DFT results

AM05 predicts that rock salt hafnium(IV) carbide in Fm-3m has a D(E) averaged from about 0.2 eV below to about 0.2 eV above E_F of 0.146 states/eV per atom, an orientationally averaged unscreened plasma frequency of 3.570 eV and an orientationally averaged ρλ figure of merit of 26.66 10⁻¹⁶ Ω m². GGA-PBEsol gives Br3Ca2PSn in P4/mmm a volume of 29 Å³ per atom.